formula  symmetry  theory  remark  top zone-centre optical mode [cm^-1]
sodium palladium hydride (Na₂PdH₆)  No. 225  DFT (LDA)  without LO-TO splitting  1983